We ran DFT-HSE06 on Se_{S} in Ag2 Mg1 S4 Sn1 [P-42m] (1 in 16) and found that its computed width of the largest electronic gap close to EF is 1.581 eV and its computed energy gap between occupied and unoccupied states is 1.581 eV.
We ran DFT-HSE06 on Cl substituting for O (1-fold site) in BaSrS2O8 [P-3m1] (1 in 24) and found that its computed width of the largest electronic gap close to EF is 2.642 eV, its computed energy gap between occupied and unoccupied states is 2.407 eV, its total spin moment per cell is 1 μ_B and its maximum atom-resolved spin moment is 0.276 μ_B.